[DFT (r2SCAN)] RuSi₂ (C2/m, No. 12): density = 6.25 g/cm³, energy above competing phases = 73 meV/atom, cohesive energy = 5.70 eV/atom, states at Fermi level = 0.16 per eV per atom
[DFT (r2SCAN)] TaZr₅N₆ (C2/m, No. 12): elongation of the equilibrium shape = 1, flatness of the equilibrium shape = 1.001, mean surface energy of the equilibrium shape = 1.50 J/m², formation energy of a 5 nm particle = -1.618 eV per atom, sphericity of the equilibrium shape = 0.81
[DFT (r2SCAN)] Zr6Mn7 (C2/m): bulk modulus = 80 GPa
[DFT (r2SCAN)] RuHf₁₆Zn₁₅O₄₈ (P1, No. 1): volume = 11.7 Å³/atom
[DD-r2SCANH with spin-orbit coupling] GaMg₂AgS₄ (I-42m, No. 121): calculated band gap = 4.03 eV
[r2SCAN+rVV10] keithconnite (Pd₂₀Te₇): density = 10.98 g/cm³, energy above competing phases = -8 meV/atom, cohesive energy = 4.24 eV/atom, states at Fermi level = 0.47 per eV per atom
[DFT (r2SCAN)] Ti8Nb2CrSb5 (I422): volume = 18.4 Å³/atom
[DFT (r2SCAN)] AgZn2InO4 (I-42m): shear modulus = 19 GPa, Young's modulus = 53 GPa